DFT results

BaSrCrO4 in P21/m by r2SCAN+U => calculated least direct gap 2.10 eV
Sr₃ZnTc₂O₉ in P3̄m1 by r²SCAN => calculated least direct gap 0.12 eV
ScCrBr6 in P-31c by HSE06 => calculated least direct gap 3.30 eV
Rb2In4O7 in P-31m by HSE06 => calculated least direct gap 3.06 eV, calculated band gap with spin-orbit coupling 3.02 eV
Ir₄Ge₅ in P4̄c2 by HSE06 => calculated least direct gap 0.49 eV, calculated band gap with spin-orbit coupling 0.41 eV, calculated least direct gap with spin-orbit coupling 0.46 eV
LiCe₂CuO₂Se₂ in P4̄m2 by r²SCAN => calculated least direct gap 0.64 eV
Cs₂Cu₂F₇ in C2/m by HSE06 => calculated least direct gap 1.13 eV
BeZnSn₂As₄ in I4̄2m by HSE06 => calculated least direct gap 0.93 eV, calculated band gap with spin-orbit coupling 0.68 eV, calculated least direct gap with spin-orbit coupling 0.81 eV
HfTiON₂ in I4mm by HSE06 => calculated least direct gap 2.54 eV, calculated band gap with spin-orbit coupling 2.14 eV, calculated least direct gap with spin-orbit coupling 2.47 eV
C₁₆H₁₂N₆O₆ in P2₁/c by HSE06 => calculated least direct gap 2.32 eV, calculated band gap with spin-orbit coupling 2.26 eV
Fe3(SO4)4·2H2O in P21/c by HSE06 => calculated least direct gap 1.09 eV
YbCoGaO₄ in R3m by HSE06 => calculated least direct gap 3.06 eV
CrTi₂F₉ in C2 by HSE06 => calculated least direct gap 2.71 eV
NaMnO₄ in P2₁/c by HSE06 => calculated least direct gap 3.18 eV, calculated band gap with spin-orbit coupling 3.18 eV
MoO₂(HPO₄)·H₂O in P2₁/m by GW (G₀W₀@r2SCAN) => calculated least direct gap 6.19 eV, quasiparticle weight at valence top 0.77, quasiparticle weight at conduction bottom 0.79, calculated band gap with spin-orbit coupling 5.99 eV, calculated least direct gap with spin-orbit coupling 6.19 eV
Ba₂SeO₅ in I4mm by r²SCAN => calculated least direct gap 2.60 eV